At the DFT (LDA) level, cubic Ag3O4Sb (P-43n) shows a density of states N(E) averaged over approximately E_F ± 0.4 eV of 0.365 states/eV per atom. According to DFT (PBE), monoclinic intermetallic AuCu2Sn3 (Cm) has a density of states N(E) averaged over approximately E_F ± 0.4 eV of 0.380 states/eV per atom. At the DFT (PBE) level, a neutral silicon self-interstitial in monoclinic Ge3Si3Sn2 (Pm) (supercell of 32 atoms) shows a density of states N(E) averaged over approximately E_F ± 0.4 eV of 0.133 states/eV per atom. According to LAK, orthorhombic Hf6ZrMoN4 (hafnium zirconium molybdenum nitride) (Imm2) has a density of states N(E) averaged over approximately E_F ± 0.4 eV of 0.439 states/eV per atom. According to r2SCAN+SOC, WTiO4 (Imm2) has a density of states N(E) averaged over approximately E_F ± 0.4 eV of 0.275 states/eV per atom. At the PBE+D3(BJ) level, As substituting for S (site 4 of 4) in MoReS2Se2 (P1) (1 in 8) shows a density of states N(E) averaged over approximately E_F ± 0.4 eV of 0.331 states/eV per atom. At the DFT (LDA) level, Sr2LaIn (Fm-3m) shows a density of states N(E) averaged over approximately E_F ± 0.4 eV of 1.629 states/eV per atom. At the r2SCAN+D3(BJ) level, α-SnO (P4/nmm) shows a density of states N(E) averaged over approximately E_F ± 0.4 eV of 0.036 states/eV per atom. According to DFT (r2SCAN), boron at the carbon position (next to 5 Ti and 1 Zr) in tetragonal CNTiZr (P4mm) (substitution level 1/8) has a density of states N(E) averaged over approximately E_F ± 0.4 eV of 0.229 states/eV per atom. At the DFT (PBEsol) level, LaPdPt4 (Cmmm) shows a density of states N(E) averaged over approximately E_F ± 0.4 eV of 0.683 states/eV per atom and a mixing energy relative to LaPd5 and LaPt5 in the P6/mmm structure of 4.339 meV/atom. According to TPSS, cadmium at the indium position in hexagonal intermetallic Ni3InBi (P-6m2) (substitution level 1/6) has a density of states N(E) averaged over approximately E_F ± 0.4 eV of 0.695 states/eV per atom. At the rev-vdW-DF2 level, yttrium at the zirconium position in monoclinic ZrSi2 (zirconium disilicide) (C2/c) (substitution level 1/10) shows a density of states N(E) averaged over approximately E_F ± 0.4 eV of 0.219 states/eV per atom. According to DFT (PBEsol), a neutral Mg-on-Hf antisite in MgHfB4 (Pmmm) (24-atom cell) has a density of states N(E) averaged over approximately E_F ± 0.4 eV of 0.194 states/eV per atom. At the DFT (LDA) level, trigonal CSi3 (P3m1) (at a (0001) biaxial strain of -0.5%) (remark: doubtful) shows a density of states N(E) averaged over approximately E_F ± 0.4 eV of 0.214 states/eV per atom. According to DFT (PBEsol), body-centered cubic potassium metal has a density of states N(E) averaged over approximately E_F ± 0.4 eV of 0.780 states/eV per atom. At the DFT (PBE) level, WC-type tantalum monocarbide (P-6m2) shows a density of states N(E) averaged over approximately E_F ± 0.4 eV of 0.758 states/eV per atom, a Hill shear modulus of 138.9 GPa, a modulus of elasticity (Hill average) of 359.9 GPa, an elastic stiffness constant C11 of 527.0 GPa, an elastic stiffness constant C12 of 172.7 GPa and an elastic stiffness constant C13 of 124.0 GPa. Experimentally, TaC (B1, Fm-3m) has a shear modulus of 220 GPa (300 K). Experimentally, TaC (Fm-3m) has a Young's modulus of 538 GPa (preferred value).